Computed values

Compound; Space group; Case; Theory; Remark; Result
the reaction Ru(C6H6)(chd)* + O* → Ru(chd)* + cyclo[CH(O)CHCHCHCHCH]* on Ru(10-11); -; chd: 1,3-cyclohexadiene; harmonic transition-state theory on rev-vdW-DF2; "this method missed its lab check on barriers; only an estimate, as no saddle converged"; "log10(kf/s⁻¹) at 200 °C, per site at unit coverages 2.6; log10(kf/s⁻¹) at 300 °C, per site at unit coverages 4.4; log10(kf/s⁻¹) at 400 °C, per site at unit coverages 5.7"
interstitial Ir in amorphous Zr2Al2O7; -; q = 0, mean over supercells; DD-PBE0 on r2SCAN geometries; "not checked against measurements; a learned potential made the glass"; activation barrier for moving 10 Å from the ground-state site 2.32 eV
cobalt silicide CoSi2; Fm-3m, No. 225; Nb_Co center; r²SCAN; -; "Nb Bader charge 0.68 e; local magnetic moment on Nb 0 μ_B; V_rel 12.4 Å3; shortest Nb-Si interatomic distance 2.42 Å; shortest Nb-Co interatomic distance 3.13 Å"
amorphous mixed oxide of indium, gallium and zinc in the atomic proportions 4:2:3; -; "O atom (neighbours Zn at 1.96 Å (which has 3 O), Zn at 2.00 Å (4 O), In at 2.16 Å (5 O), In at 2.20 Å (4 O); 2.58 Å from the defect) at an O vacancy (charge 0; the missing O was bonded to 2 In and 1 Zn; nearest metals In at 1.8 Å, Zn at 2.0 Å, In at 2.1 Å, In at 3.5 Å and Ga at 3.5 Å)"; LAK with a full core hole on r2SCAN geometries; "such values missed their lab check; a learned potential made the glass"; "O K-edge absorption onset shift relative to the same atom without the defect 0.16 eV; centre-of-gravity shift of the O K-edge absorption spectrum with respect to the same atom in the defect-free cell -0.05 eV"